La$_6$CoRh intermetallic (R-3, No. 148) by r²SCAN (remark: metallic, and in good metals electrons carry most of the heat) -> bulk/shear modulus ratio 2.81, longitudinal speed of sound 2.87 km s⁻¹, transverse wave speed c$_T$ 1.41 km s⁻¹, average acoustic velocity 1.58 km s⁻¹, Θ$_D$ 145 K, minimal lattice thermal conductivity (k$_{min}$) 0.30 W m-1 K-1
Ca$_2$AsN$_3$ (Cmce, No. 64) by r²SCAN -> electron effective mass along [010] 0.56 m₀, electron effective mass along c 0.92 m₀, a-axis electron effective mass 1.1 m₀